Computed values

## At2Cd [R-3m, No. 166], nanosheet, 4 layers
LAK results
electron effective mass m*: 0.15 m_0

## Br3Ca3Sb [Pm-3m, No. 221]
SCAN results
electron effective mass m*: 0.41 m_0

## NbPt2ScSn2 [Pmn21, No. 31]
GGA-PBEsol results
electron effective mass m*: 0.57 m_0

## BiLiSr [P4/nmm, No. 129]
GGA-PBEsol results
remark: doubtful
electron effective mass m*: 0.14 m_0